Task: estimate the DD-RSH-CAM result for a neutral native Cs interstitial in CsGaH₄ [Pnma] (48-atom cell) (remark: doubtful).
Answer: net spin moment of the cell 1 μB

Task: estimate the r2SCAN+D4 result for Cu substituting for Zn in Mg₂Cd₂ZnS₅ [Cm] (1 in 5).
Answer: net spin moment of the cell 1 μB and largest spin moment on one atom 0.457 μB

Task: estimate the r2SCAN meta-GGA result for Lu substituting for Ta in Ba₂LaTaO₆ [R3̄] (1 in 4) (remark: doubtful: the moment doesn't fit the electron count, so bands are partly filled on this k-mesh).
Answer: net spin moment of the cell 1.002 μB and largest spin moment on one atom 0.183 μB

Q: What does r2SCAN+rVV10 give for Ni substituting for Zn in ilmenite-type ZnGeO₃ [R3̄] (1 in 8)?
A: The net spin moment of the cell is 2 μB and the largest spin moment on one atom is 1.690 μB.